First-principles data

wurtzite InAs (space group P63mc), (11-20) surface, 8.6 Å film by r2SCAN => electron affinity χ 3.95 eV; vs measured: InAs (F-43m): electron affinity 4.9 eV (300 K)
AlN(110) (space group Fm-3m), thickness t = 15.7 Å by PBEsol => electron affinity χ 3.35 eV; vs measured: AlN (P63mc): electron affinity 1.9 eV
AsBeLi(100) (space group P4/nmm), thickness t = 9.4 Å by r2SCAN+D3(BJ) => electron affinity χ 3.00 eV
pyrochroite H$_2$MnO$_2$, 2D form, 3 monolayers by HSE06 (remark: not the ground state) => electron affinity χ 1.38 eV
SbScSeTe$_2$ (space group Cm), 2D form, 2 monolayers by optB88-vdW (remark: doubtful) => electron affinity χ 4.83 eV
In2Al2Se3Te3, sheet by AM05 (remark: doubtful) => electron affinity χ 4.97 eV
Ge$_5$Sn(100) (space group I-4m2), H-capped slab of thickness 6.2 Å by PBEsol => electron affinity χ 3.63 eV
PbSSnTe(11-20) (space group R3m), thickness t = 8.8 Å by PBE => electron affinity χ 3.59 eV
AsFMo (space group R3m), 2D form, 2 monolayers by PBE (remark: doubtful) => electron affinity χ 4.98 eV
wurtzite MgTe(10-10) (space group P6$_3$mc), thickness t = 4.0 Å by PBE => electron affinity χ 2.97 eV
Cu2O (space group Pn-3m), (111) surface, 9.8 Å film by r2SCAN => electron affinity χ 4.15 eV; vs measured: Cu2O (cuprite, Pn-3m): electron affinity 3.1 eV (300 K, approximate)
BiSbTe$_3$ (space group R3m), 2D form, 3 monolayers by r2SCAN+rVV10 (remark: doubtful) => electron affinity χ 4.45 eV
HfO$_4$Zr(010) (space group Pc), thickness t = 5.0 Å by LDA => electron affinity χ 3.94 eV
As$_3$Ga$_2$In(010) (space group Imm2), thickness t = 12.5 Å by PBE => electron affinity χ 4.22 eV
SnGeS2Se2 (space group Pm), sheet, 1 layer by LDA (remark: doubtful) => electron affinity χ 6.00 eV
InN$_3$ScY(010) (space group Imm2), thickness t = 4.7 Å by PBE => electron affinity χ 2.49 eV
BN, carbon replacing nitrogen (CN) in a sheet, 1-in-16 replacement by PBEsol => electron affinity χ 5.00 eV
As$_3$GaIn$_2$(100) (space group Imm2), thickness t = 4.3 Å by PBEsol => electron affinity χ 3.56 eV
GeSb$_2$SnTe$_5$(010) (space group Cm), thickness t = 6.2 Å by HSE06 => electron affinity χ 3.66 eV
Bi$_2$SSb$_2$Te$_5$ (space group Pm), 2D form, 3 monolayers by PBE+D3 (remark: doubtful) => electron affinity χ 4.95 eV
Sn2Pt2Se7S, sheet by r2SCAN (remark: doubtful) => electron affinity χ 4.75 eV
chalcopyrite CuGaSe$_2$(110) (space group I-42d), thickness t = 8.0 Å by PBE => electron affinity χ 4.15 eV; vs measured: CuGaSe2 (I-42d): electron affinity 4 eV
SnGeS4 (space group I41/a), sheet, 2 layers by r2SCAN+D3(BJ) => electron affinity χ 4.51 eV
hexagonal GaTe (space group P63/mmc), sheet, 3 layers by PBE+D4 => electron affinity χ 4.18 eV
HfO$_4$Ti(100) (space group C2/m), thickness t = 15.1 Å by LDA => electron affinity χ 4.29 eV
SSe$_3$Sn$_2$ (space group P2$_1$/m), 2D form, 2 monolayers by PBEsol+D3(BJ) => electron affinity χ 5.27 eV
O$_5$TiW(100) (space group Pmn2$_1$), thickness t = 5.7 Å by r2SCAN => electron affinity χ 5.22 eV
SnSi2Ge3 (space group I-4m2), (100) surface, 4.0 Å film, hydrogen-capped by HSE06@PBE => electron affinity χ 2.90 eV
Mg2SSe (space group R-3m), (11-20) surface, 7.5 Å film by PBEsol => electron affinity χ 3.66 eV
wurtzite TeZn(11-20), thickness t = 4.4 Å by WC => electron affinity χ 2.99 eV; vs measured: TeZn (F-43m): electron affinity 3.5 eV (approximate value)
BeP$_2$Sn(110) (space group I-42d), thickness t = 3.8 Å by PBEsol => electron affinity χ 4.48 eV
2H-Ge(11-20), H-capped slab of thickness 6.0 Å by HSEsol => electron affinity χ 2.83 eV